Relaxed structures from a DFT study of Ru at the coincidence interface of Cu(111) with two sheets of 2H-MoS2

They can include metastable forms and reference structures, such as a clean host or a free molecule. Learned potentials proposed many of the starting structures, and made any amorphous part.

A slab (Cu113Mo24RuS48), relaxed in r2SCAN+rVV10 with the first 31 atoms held:
186
Lattice="-10.0695 4.3602 0 1.2587 -10.9005 0 0 0 34.94" pbc="T T F"
S -2.632 -4.004 15.807
S -2.005 -9.453 15.914
S -7.037 -7.276 15.914
S -3.888 -6.866 15.863
S -0.783 -6.52 15.862
S -8.925 -4.73 15.922
S -5.735 -4.347 15.862
S -7.665 -1.822 15.914
S -4.483 -1.485 15.863
S -1.377 -1.145 15.862
S -9.595 0.7 15.863
S -6.408 1.083 15.93
Cu -3.868 -6.247 18.131
Cu -1.297 -6.195 18.132
Cu -5.197 -4.064 18.132
Cu -2.632 -4.004 18.092
Cu -0.071 -3.953 18.131
Cu -3.956 -1.811 18.131
Cu -1.401 -1.752 18.132
Cu -2.593 -8.385 18.217
Cu -6.429 -6.229 18.224
Cu -8.876 -1.819 18.224
Cu -6.445 -1.847 18.217
Cu -7.65 0.378 18.24
Cu -5.176 0.36 18.24
Cu -2.66 0.397 18.224
Cu -6.398 2.511 18.24
Cu -8.927 2.581 18.217
Cu 1.121 -10.511 18.276
Cu -0.075 -8.361 18.276
Cu -7.684 -4.04 18.276
S -3.681 -8.73 6.512
S -0.534 -8.367 6.512
S -8.716 -6.55 6.512
S -5.569 -6.186 6.513
S -2.422 -5.823 6.513
S -7.457 -3.643 6.512
S -4.31 -3.28 6.513
S -1.164 -2.917 6.513
S -9.345 -1.1 6.513
S -6.198 -0.737 6.512
S -3.051 -0.373 6.512
S -8.086 1.807 6.512
Mo -2.003 -9.457 8.069
Mo -7.037 -7.277 8.069
Mo -3.891 -6.914 8.07
Mo -0.744 -6.55 8.07
Mo -8.925 -4.733 8.069
Mo -5.779 -4.37 8.07
Mo -2.632 -4.007 8.071
Mo -7.667 -1.827 8.069
Mo -4.52 -1.463 8.07
Mo -1.373 -1.1 8.07
Mo -9.554 0.717 8.07
Mo -6.408 1.08 8.069
S -3.681 -8.731 9.628
S -0.534 -8.368 9.628
S -8.715 -6.549 9.627
S -5.57 -6.187 9.628
S -2.422 -5.824 9.628
S -7.458 -3.643 9.628
S -4.311 -3.279 9.628
S -1.163 -2.916 9.628
S -9.345 -1.1 9.628
S -6.199 -0.736 9.627
S -3.052 -0.373 9.628
S -8.086 1.807 9.627
S -3.911 -6.928 12.729
S -0.731 -6.566 12.73
S -5.8 -4.371 12.731
S -2.632 -4.005 12.682
S -4.525 -1.435 12.728
S -1.365 -1.077 12.731
S -9.529 0.71 12.728
S -2.006 -9.442 12.76
S -7.047 -7.285 12.759
S -8.926 -4.731 12.773
S -7.654 -1.828 12.759
S -6.408 1.082 12.766
Mo -3.686 -8.723 14.316
Mo -0.538 -8.361 14.322
Mo -8.715 -6.553 14.322
Mo -5.573 -6.182 14.296
Mo -2.429 -5.817 14.251
Mo -7.452 -3.638 14.322
Mo -4.303 -3.273 14.251
Mo -1.163 -2.922 14.251
Mo -9.347 -1.103 14.294
Mo -6.19 -0.733 14.316
Mo -3.048 -0.37 14.294
Mo -8.088 1.802 14.316
Cu -5.133 -6.909 20.229
Cu -2.609 -6.902 20.197
Cu -0.107 -6.897 20.249
Cu -6.401 -4.747 20.248
Cu -3.884 -4.741 20.151
Cu -1.369 -4.72 20.152
Cu -5.154 -2.577 20.197
Cu -2.645 -2.552 20.151
Cu -0.135 -2.533 20.195
Cu -8.938 -0.357 20.23
Cu -3.897 -0.387 20.228
Cu -1.365 -9.089 20.277
Cu -7.673 -6.901 20.276
Cu -8.925 -4.729 20.319
Cu -7.671 -2.56 20.273
Cu -6.414 -0.384 20.253
Cu -1.39 -0.369 20.25
Cu -7.675 1.823 20.254
Cu -5.136 1.81 20.251
Cu -2.629 -5.454 22.24
Cu -3.887 -3.289 22.239
Cu -1.379 -3.279 22.238
Cu -0.118 -9.832 22.322
Cu -3.877 -7.64 22.274
Cu -1.377 -7.637 22.291
Cu -7.655 -5.457 22.32
Cu -5.133 -5.457 22.271
Cu -0.131 -5.447 22.273
Cu -8.936 -3.27 22.32
Cu -6.408 -3.281 22.287
Cu -7.68 -1.093 22.291
Cu -5.152 -1.119 22.278
Cu -2.636 -1.12 22.272
Cu -0.114 -1.104 22.29
Cu -8.935 1.089 22.275
Cu -6.407 1.077 22.286
Cu -3.892 1.062 22.293
Cu -7.652 3.267 22.294
Cu -2.629 -8.386 24.337
Cu -6.392 -6.19 24.347
Cu -3.882 -6.202 24.32
Cu -1.379 -6.188 24.333
Cu -5.153 -4.005 24.322
Cu -2.623 -4.009 24.307
Cu -0.112 -4.001 24.327
Cu -8.942 -1.822 24.348
Cu -6.423 -1.827 24.338
Cu -3.894 -1.845 24.329
Cu -1.367 -1.835 24.328
Cu -5.148 0.332 24.34
Cu -2.632 0.329 24.349
Cu -7.67 0.354 24.336
Cu -8.914 2.538 24.341
Cu -6.397 2.519 24.338
Cu 1.153 -10.551 24.357
Cu -0.124 -8.375 24.358
Cu -7.671 -4.006 24.353
Cu -1.375 -9.115 26.398
Cu -7.663 -6.914 26.399
Cu -5.159 -6.945 26.393
Cu -2.615 -6.947 26.39
Cu -0.119 -6.921 26.397
Cu -8.933 -4.733 26.402
Cu -6.436 -4.735 26.395
Ru -3.885 -4.735 26.435
Cu -1.341 -4.737 26.383
Cu -0.107 -2.551 26.385
Cu -7.677 -2.55 26.394
Cu -5.168 -2.53 26.39
Cu -2.617 -2.531 26.382
Cu -8.921 -0.375 26.39
Cu -6.412 -0.367 26.392
Cu -3.89 -0.383 26.395
Cu -1.363 -0.376 26.395
Cu -7.671 1.801 26.393
Cu -5.148 1.792 26.391
Cu -0.117 -9.825 28.442
Cu -3.892 -7.652 28.435
Cu -1.366 -7.648 28.442
Cu -7.674 -5.469 28.447
Cu -0.105 -5.467 28.439
Cu -8.925 -3.286 28.442
Cu -6.418 -3.274 28.435
Cu -1.368 -3.279 28.426
Cu -7.67 -1.1 28.435
Cu -5.155 -1.089 28.443
Cu -2.638 -1.093 28.438
Cu -0.121 -1.104 28.438
Cu -8.929 1.08 28.433
Cu -6.41 1.08 28.436
Cu -3.893 1.081 28.441
Cu -7.676 3.252 28.444
Cu -5.175 -5.476 28.467
Cu -2.604 -5.48 28.468
Cu -3.894 -3.248 28.466

A slab (Cu113Mo24RuS48, net moment 0.6 μB), relaxed in r2SCAN+rVV10 with the first 31 atoms held:
186
Lattice="-10.0695 4.3602 0 1.2587 -10.9005 0 0 0 34.94" pbc="T T F"
S -2.632 -4.004 15.807
S -2.005 -9.453 15.914
S -7.037 -7.276 15.914
S -3.888 -6.866 15.863
S -0.783 -6.52 15.862
S -8.925 -4.73 15.922
S -5.735 -4.347 15.862
S -7.665 -1.822 15.914
S -4.483 -1.485 15.863
S -1.377 -1.145 15.862
S -9.595 0.7 15.863
S -6.408 1.083 15.93
Cu -3.868 -6.247 18.131
Cu -1.297 -6.195 18.132
Cu -5.197 -4.064 18.132
Cu -2.632 -4.004 18.092
Cu -0.071 -3.953 18.131
Cu -3.956 -1.811 18.131
Cu -1.401 -1.752 18.132
Cu -2.593 -8.385 18.217
Cu -6.429 -6.229 18.224
Cu -8.876 -1.819 18.224
Cu -6.445 -1.847 18.217
Cu -7.65 0.378 18.24
Cu -5.176 0.36 18.24
Cu -2.66 0.397 18.224
Cu -6.398 2.511 18.24
Cu -8.927 2.581 18.217
Cu 1.121 -10.511 18.276
Cu -0.075 -8.361 18.276
Cu -7.684 -4.04 18.276
S -3.681 -8.719 6.512
S -0.534 -8.355 6.512
S -8.715 -6.539 6.512
S -5.569 -6.175 6.512
S -2.422 -5.812 6.513
S -7.456 -3.632 6.512
S -4.31 -3.269 6.513
S -1.163 -2.905 6.513
S -9.345 -1.088 6.512
S -6.198 -0.725 6.512
S -3.051 -0.362 6.512
S -8.086 1.818 6.512
Mo -2.002 -9.446 8.069
Mo -7.037 -7.265 8.069
Mo -3.891 -6.902 8.069
Mo -0.743 -6.539 8.069
Mo -8.925 -4.722 8.069
Mo -5.779 -4.359 8.069
Mo -2.632 -3.995 8.07
Mo -7.666 -1.815 8.069
Mo -4.52 -1.451 8.07
Mo -1.373 -1.088 8.069
Mo -9.554 0.728 8.069
Mo -6.408 1.092 8.069
S -3.681 -8.72 9.627
S -0.534 -8.356 9.627
S -8.715 -6.538 9.627
S -5.569 -6.176 9.627
S -2.422 -5.813 9.627
S -7.457 -3.632 9.627
S -4.311 -3.268 9.628
S -1.162 -2.905 9.628
S -9.344 -1.089 9.627
S -6.199 -0.725 9.627
S -3.051 -0.361 9.627
S -8.085 1.819 9.627
S -3.911 -6.928 12.729
S -0.73 -6.564 12.73
S -5.8 -4.37 12.73
S -2.632 -4.004 12.683
S -4.524 -1.434 12.729
S -1.365 -1.077 12.73
S -9.529 0.711 12.729
S -2.006 -9.441 12.759
S -7.047 -7.284 12.76
S -8.925 -4.73 12.773
S -7.653 -1.827 12.759
S -6.408 1.083 12.766
Mo -3.686 -8.722 14.317
Mo -0.539 -8.361 14.322
Mo -8.716 -6.553 14.322
Mo -5.572 -6.181 14.295
Mo -2.429 -5.817 14.251
Mo -7.451 -3.637 14.322
Mo -4.303 -3.273 14.251
Mo -1.163 -2.922 14.251
Mo -9.346 -1.102 14.295
Mo -6.191 -0.731 14.316
Mo -3.046 -0.368 14.295
Mo -8.088 1.803 14.317
Cu -5.135 -6.91 20.23
Cu -2.608 -6.902 20.198
Cu -0.105 -6.897 20.248
Cu -6.401 -4.749 20.247
Cu -3.884 -4.742 20.154
Cu -1.37 -4.72 20.154
Cu -5.154 -2.579 20.197
Cu -2.645 -2.553 20.153
Cu -0.137 -2.534 20.197
Cu -8.937 -0.358 20.23
Cu -3.899 -0.386 20.229
Cu -1.394 -0.369 20.247
Cu -1.364 -9.088 20.275
Cu -7.677 -6.903 20.275
Cu -8.927 -4.732 20.32
Cu -7.671 -2.563 20.276
Cu -6.416 -0.386 20.251
Cu -7.678 1.821 20.251
Cu -5.136 1.811 20.25
Cu -2.63 -5.456 22.244
Cu -3.891 -3.291 22.244
Cu -1.385 -3.282 22.244
Cu -0.122 -9.835 22.321
Cu -3.88 -7.637 22.274
Cu -1.375 -7.637 22.288
Cu -7.658 -5.46 22.321
Cu -5.135 -5.459 22.273
Cu -0.131 -5.449 22.273
Cu -8.937 -3.273 22.322
Cu -6.407 -3.288 22.287
Cu -7.681 -1.098 22.29
Cu -5.155 -1.118 22.274
Cu -2.641 -1.121 22.273
Cu -0.125 -1.104 22.287
Cu -8.941 1.086 22.274
Cu -6.412 1.077 22.279
Cu -3.892 1.065 22.289
Cu -7.661 3.265 22.29
Cu -2.633 -8.38 24.334
Cu -6.397 -6.195 24.349
Cu -3.885 -6.196 24.331
Cu -1.378 -6.194 24.334
Cu -5.151 -4.018 24.333
Cu -2.635 -4.017 24.321
Cu -0.123 -4.008 24.332
Cu -6.417 -1.839 24.334
Cu -3.899 -1.846 24.331
Cu -1.38 -1.838 24.333
Cu -7.678 0.347 24.324
Cu -5.153 0.335 24.323
Cu -2.643 0.331 24.349
Cu -8.929 2.529 24.333
Cu -6.405 2.528 24.323
Cu 1.145 -10.559 24.355
Cu -0.124 -8.379 24.356
Cu -7.672 -4.01 24.356
Cu -8.938 -1.824 24.351
Cu -1.385 -9.108 26.395
Cu -7.668 -6.924 26.393
Cu -5.148 -6.93 26.395
Cu -2.637 -6.926 26.386
Cu -0.119 -6.922 26.395
Cu -8.933 -4.743 26.396
Cu -6.415 -4.746 26.394
Cu -3.898 -4.745 26.379
Cu -1.379 -4.742 26.38
Cu -7.675 -2.557 26.395
Cu -5.159 -2.565 26.386
Cu -2.64 -2.561 26.38
Cu -0.122 -2.559 26.386
Cu -8.932 -0.373 26.397
Cu -6.419 -0.389 26.366
Cu -3.907 -0.387 26.395
Cu -1.382 -0.381 26.394
Cu -7.679 1.804 26.365
Cu -5.149 1.797 26.366
Cu -0.117 -9.835 28.433
Cu -1.377 -7.65 28.433
Cu -7.675 -5.458 28.433
Cu -5.152 -5.474 28.428
Cu -2.628 -5.466 28.419
Cu -0.124 -5.46 28.429
Cu -8.943 -3.29 28.433
Cu -6.42 -3.292 28.434
Cu -3.903 -3.304 28.419
Cu -1.393 -3.28 28.42
Cu -2.648 -1.112 28.428
Cu -0.126 -1.104 28.432
Ru -6.418 1.072 28.415
Cu -3.885 -7.633 28.453
Cu -7.68 -1.127 28.455
Cu -5.152 -1.13 28.452
Cu -8.956 1.078 28.453
Cu -3.881 1.077 28.455
Cu -7.692 3.266 28.453

A slab (Cu114Mo24RuS48, net moment 1.8 μB), relaxed in r2SCAN+rVV10 with the first 31 atoms held:
187
Lattice="-10.0695 4.3602 0 1.2587 -10.9005 0 0 0 34.94" pbc="T T F"
S -2.632 -4.004 15.807
S -2.005 -9.453 15.914
S -7.037 -7.276 15.914
S -3.888 -6.866 15.863
S -0.783 -6.52 15.862
S -8.925 -4.73 15.922
S -5.735 -4.347 15.862
S -7.665 -1.822 15.914
S -4.483 -1.485 15.863
S -1.377 -1.145 15.862
S -9.595 0.7 15.863
S -6.408 1.083 15.93
Cu -3.868 -6.247 18.131
Cu -1.297 -6.195 18.132
Cu -5.197 -4.064 18.132
Cu -2.632 -4.004 18.092
Cu -0.071 -3.953 18.131
Cu -3.956 -1.811 18.131
Cu -1.401 -1.752 18.132
Cu -2.593 -8.385 18.217
Cu -6.429 -6.229 18.224
Cu -8.876 -1.819 18.224
Cu -6.445 -1.847 18.217
Cu -7.65 0.378 18.24
Cu -5.176 0.36 18.24
Cu -2.66 0.397 18.224
Cu -6.398 2.511 18.24
Cu -8.927 2.581 18.217
Cu 1.121 -10.511 18.276
Cu -0.075 -8.361 18.276
Cu -7.684 -4.04 18.276
Ru -7.666 -1.824 5.331
S 0.622 -5.413 6.427
S -7.443 -3.753 6.426
S -6.106 -0.667 6.427
S -3.678 -8.714 6.53
S -0.541 -8.37 6.515
S -8.723 -6.558 6.53
S -5.557 -6.192 6.53
S -2.433 -5.826 6.531
S -4.3 -3.281 6.516
S -1.167 -2.902 6.531
S -3.037 -0.373 6.531
S -8.086 1.819 6.515
Mo -7.666 -1.824 8.033
Mo -2.005 -9.457 8.081
Mo -7.037 -7.27 8.081
Mo -3.89 -6.911 8.097
Mo -0.75 -6.566 8.078
Mo -8.943 -4.733 8.077
Mo -5.759 -4.365 8.078
Mo -2.627 -4.006 8.083
Mo -4.508 -1.476 8.078
Mo -1.372 -1.097 8.096
Mo -9.546 0.737 8.078
Mo -6.418 1.098 8.077
S -3.681 -8.735 9.646
S -0.536 -8.367 9.642
S -8.71 -6.541 9.646
S -5.573 -6.179 9.646
S -2.414 -5.82 9.646
S -7.46 -3.611 9.598
S -4.307 -3.278 9.642
S -1.158 -2.92 9.646
S -9.316 -1.11 9.599
S -6.222 -0.751 9.598
S -3.057 -0.37 9.646
S -8.085 1.813 9.641
S -3.911 -6.929 12.73
S -0.73 -6.565 12.732
S -5.801 -4.37 12.732
S -2.632 -4.004 12.683
S -4.526 -1.434 12.73
S -1.365 -1.077 12.732
S -9.529 0.71 12.73
S -2.006 -9.441 12.761
S -7.047 -7.285 12.761
S -8.925 -4.73 12.773
S -7.653 -1.828 12.76
S -6.408 1.082 12.767
Mo -3.687 -8.723 14.318
Mo -0.538 -8.362 14.323
Mo -8.715 -6.552 14.323
Mo -5.573 -6.181 14.296
Mo -2.429 -5.817 14.252
Mo -7.452 -3.638 14.324
Mo -4.303 -3.273 14.252
Mo -1.163 -2.923 14.252
Mo -9.345 -1.102 14.296
Mo -6.192 -0.732 14.318
Mo -3.047 -0.369 14.296
Mo -8.087 1.802 14.318
Cu -5.134 -6.909 20.229
Cu -2.609 -6.903 20.197
Cu -0.106 -6.898 20.249
Cu -6.402 -4.747 20.249
Cu -3.885 -4.742 20.153
Cu -1.37 -4.721 20.153
Cu -5.155 -2.578 20.197
Cu -2.646 -2.553 20.152
Cu -0.137 -2.534 20.197
Cu -8.937 -0.358 20.229
Cu -3.898 -0.387 20.229
Cu -1.392 -0.369 20.249
Cu -1.365 -9.089 20.275
Cu -7.675 -6.903 20.276
Cu -8.927 -4.732 20.317
Cu -7.671 -2.561 20.276
Cu -6.416 -0.384 20.253
Cu -7.677 1.822 20.253
Cu -5.137 1.81 20.253
Cu -2.632 -5.456 22.24
Cu -3.89 -3.289 22.239
Cu -1.384 -3.283 22.239
Cu -0.122 -9.834 22.318
Cu -3.881 -7.638 22.276
Cu -1.379 -7.639 22.289
Cu -7.659 -5.46 22.319
Cu -5.136 -5.458 22.272
Cu -0.131 -5.45 22.271
Cu -8.937 -3.274 22.319
Cu -6.407 -3.282 22.29
Cu -7.682 -1.095 22.292
Cu -5.156 -1.116 22.276
Cu -2.64 -1.12 22.27
Cu -0.12 -1.106 22.289
Cu -8.939 1.087 22.276
Cu -6.411 1.078 22.287
Cu -3.894 1.064 22.292
Cu -7.658 3.265 22.292
Cu -2.636 -8.383 24.339
Cu -6.401 -6.193 24.346
Cu -3.888 -6.194 24.327
Cu -1.383 -6.193 24.33
Cu -5.15 -4.014 24.33
Cu -2.637 -4.016 24.315
Cu -0.125 -4.01 24.327
Cu -8.94 -1.826 24.346
Cu -6.419 -1.834 24.339
Cu -3.898 -1.845 24.326
Cu -1.378 -1.842 24.33
Cu -5.158 0.337 24.338
Cu -2.64 0.331 24.345
Cu -7.676 0.35 24.338
Cu -8.925 2.528 24.339
Cu -6.406 2.525 24.338
Cu 1.144 -10.56 24.354
Cu -0.124 -8.379 24.354
Cu -7.672 -4.01 24.354
Cu -1.381 -9.113 26.391
Cu -7.668 -6.925 26.391
Cu -5.15 -6.927 26.386
Cu -2.637 -6.93 26.381
Cu -0.125 -6.925 26.388
Cu -8.932 -4.746 26.396
Cu -6.412 -4.744 26.388
Cu -3.896 -4.746 26.375
Cu -1.381 -4.744 26.375
Cu -7.678 -2.562 26.392
Cu -5.16 -2.566 26.382
Cu -2.64 -2.568 26.375
Cu -0.12 -2.563 26.381
Cu -8.936 -0.38 26.386
Cu -6.419 -0.385 26.388
Cu -3.901 -0.392 26.385
Cu -1.38 -0.39 26.388
Cu -7.671 1.797 26.387
Cu -5.155 1.79 26.387
Cu -0.124 -9.835 28.428
Cu -3.898 -7.654 28.424
Cu -1.384 -7.654 28.424
Cu -7.674 -5.472 28.429
Cu -5.155 -5.472 28.421
Cu -2.641 -5.473 28.416
Cu -0.127 -5.47 28.421
Cu -8.937 -3.291 28.429
Cu -6.418 -3.291 28.425
Cu -3.901 -3.293 28.416
Cu -1.384 -3.292 28.416
Cu -7.679 -1.11 28.427
Cu -5.161 -1.114 28.424
Cu -2.643 -1.116 28.421
Cu -0.123 -1.113 28.425
Cu -8.935 1.07 28.424
Cu -6.418 1.068 28.426
Cu -3.901 1.064 28.426
Cu -7.673 3.249 28.426
